- perovskite SrTiO3 with 6 Ca for Sr and 6 Hf for Ti in 8 formula units, one quasi-random cell, stress-free, space group P1, pseudocubic axes a ≤ b ≤ c, single domain at 0 K and fixed strain: r2SCAN+rVV10 with PBEsol's Born charges and ε∞ (remark: this method missed its lab check; the perovskite cell's tilts and polarity may come from its cation order; the cell is polar, so this may be a frozen ferroelectric's response; omits the quantum motion that keeps real SrTiO3 non-polar) smallest principal static dielectric constant ε_s,min 26.0, second-largest principal static dielectric constant 35.2, static dielectric constant κ along the highest-permittivity principal axis 46.9
- perovskite BaTiO3 with 1 Zn and 2 Nb both substituting for Ti per 8 formula units, most stable arrangement identified, unstressed, Cm (No. 8), pseudo-cubic frame a ≤ b ≤ c, mechanically clamped monodomain at 0 K: DFT-LDA (remark: the same calculation in r2SCAN+rVV10 missed its lab check; the cell is polar, so this may be a frozen ferroelectric's response) smallest principal static dielectric constant ε_s,min 70.4, second-largest principal static dielectric constant 97.9, static dielectric constant κ along the highest-permittivity principal axis 102
- (Bi, Sc) co-substituted perovskite CaTiO3 (2 Bi on Ca sites and 2 Sc on Ti sites per 8 formula units), single-domain crystal at 0 K modeled by one zero-stress SQS, strain held fixed, space group P1, pseudocubic lattice constants a ≤ b ≤ c: DFT-LDA (remark: the same calculation in r2SCAN+rVV10 missed its lab check; the perovskite cell's tilts and polarity may come from its cation order; the cell is polar, so this may be a frozen ferroelectric's response; r2SCAN+rVV10 overestimates undoped CaTiO3's permittivity) smallest principal static dielectric constant ε_s,min 75.2, second-largest principal static dielectric constant 94.4, static dielectric constant κ along the highest-permittivity principal axis 127
- rock-salt MgO:B with 4 B substituting for Mg and 2 Mg vacancies, 16 formula units, most stable arrangement identified, unstressed, Cm (No. 8), pseudo-cubic frame a ≤ b ≤ c, mechanically clamped monodomain at 0 K: r2SCAN+rVV10 with PBEsol's Born charges and ε∞ (remark: this method missed its lab check; the rock-salt cell is partly reconstructed; r2SCAN+rVV10 misses the rise in permittivity seen in real (Be,Mg)O films) smallest principal static dielectric constant ε_s,min 7.02, second-largest principal static dielectric constant 7.52, static dielectric constant κ along the highest-permittivity principal axis 7.65